First-principles data

orthorhombic CaWON₂ in Pmc2₁, no. 26, (0 1 0)-oriented surface, O-terminated, with Ca beneath | r2SCAN | displacement of surface oxygen atoms away from the middle of the slab: -0.15 angstrom
hexagonal pentatitanium trisilicide, (0001)-oriented surface, terminated by half a layer of Ti, with Ti₃Si₃ beneath | r2SCAN | displacement of surface titanium atoms away from the middle of the slab: -0.07 angstrom
orthorhombic vanadium boride (V₂B₃) in Cmcm, no. 63, (1 1 0)-oriented surface, V-terminated, with V and B beneath | r2SCAN | displacement of surface vanadium atoms away from the middle of the slab: -0.19 angstrom
SrAl2SiO3N2 in P212121, (010) surface, ending in N (out of AlN) over Al (out of AlN), Sr, O, AlON, SiO, SiO, AlON, O, Sr, AlN, AlN and Sr | r2SCAN | displacement of surface nitrogen atoms away from the middle of the slab: -0.24 angstrom
rhombohedral ordered Ga₀.₅Al₀.₅F₃ in R3̄, no. 148, (011̄2)-oriented surface, F-terminated, with 2 F beneath | r2SCAN | displacement of surface fluorine atoms away from the middle of the slab: 0.01 angstrom
monoclinic LiSr₂Al(CN₂)₄ in C2/c, no. 15, (1 1 1̄)-oriented surface, terminated by 2 Sr, with N beneath | r2SCAN | displacement of surface strontium atoms away from the middle of the slab: -0.42 angstrom
orthorhombic strontium rhodium boride (SrRh₂B₂) in Fddd, no. 70, (0 1 0)-oriented surface, B-terminated, with SrRh₂ beneath | r2SCAN | displacement of surface boron atoms away from the middle of the slab: -0.28 angstrom
cotunnite (plumbous chloride), (1 0 0)-oriented surface, Cl-terminated, with Cl and Pb beneath | r2SCAN+rVV10 | displacement of surface chlorine atoms away from the middle of the slab: -0.29 angstrom
orthorhombic Fe3B in Pnma, (100) surface, ending in Fe over B | r2SCAN | displacement of surface iron atoms away from the middle of the slab: -0.21 angstrom
monoclinic bismuth zirconium oxide (Bi₅Zr₂O₁₂) in C2/m, no. 12, (1 0 0)-oriented surface, Bi-terminated, with Bi and 2 O beneath | r2SCAN | displacement of surface bismuth atoms away from the middle of the slab: -0.50 angstrom
Ruddlesden-Popper SrLa₂Al₂O₇ in I4/mmm, no. 139, (1 0 1)-oriented surface, terminated by half a layer of Sr, with O beneath | r2SCAN | displacement of surface strontium atoms away from the middle of the slab: -0.19 angstrom
tetragonal erbium cobalt silicide (ErCo₂Si₂) in I4/mmm, no. 139, (1 0 1)-oriented surface, terminated by half a layer of Er, with Co beneath | r2SCAN | displacement of surface erbium atoms away from the middle of the slab: -0.22 angstrom
monoclinic copper germanium sulphide in Cc, no. 9, (0 1 0)-oriented surface, CuGeS₂-terminated, with Cu₂S₂ beneath | r2SCAN | displacement of surface germanium atoms away from the middle of the slab: -0.47 angstrom | displacement of surface copper atoms away from the middle of the slab: -0.51 angstrom | displacement of surface sulfur atoms away from the middle of the slab: 0.19 angstrom
tetragonal niobium iridium indium antimonide (Nb₂Ir₂InSb) in I4̄2d, no. 122, (1 0 1)-oriented surface, terminated by half a layer of Ir, with NbSb beneath | r2SCAN | displacement of surface iridium atoms away from the middle of the slab: -0.22 angstrom
tetragonal SrBiS₂F in P4/nmm, no. 129, (1 1 2)-oriented surface, terminated by S (out of SrS), with Bi, half a layer of F, S, Sr (out of SrS) and SrS beneath | r2SCAN+rVV10 | displacement of surface sulfur atoms away from the middle of the slab: -0.17 angstrom
rhombohedral magnesium fluorotitanate in R3̄, no. 148, (011̄2)-oriented surface, F-terminated, with 2 F beneath | r2SCAN | displacement of surface fluorine atoms away from the middle of the slab: 0.07 angstrom